[HSE06] RbK2H2F [I4/mmm, tetragonal], neutral Rb on the K site, relative to the pure elements, supercell of 30 atoms (remark: doubtful: it includes the strain energy of another functional's geometry): energy of formation = 0.13 eV
[r²SCAN] La₂AuAl₆Ge₄ [R3̄m, #166], Al_Au⁰ defect, 52 atoms per supercell, pure elements as reference (remark: doubtful): energy of formation = 2.61 eV